Formula  Symmetry  Method  Lattice constant a [Å]  Lattice constant b [Å]  Lattice constant c [Å]  Density [g/cm³]  Mean distance to the nearest neighbour [Å]  Β of the conventional cell [°]
Br4 Li2 Sr1  C2/m  r2SCAN  13.93  4.506  7.116  3.218  2.591  103.4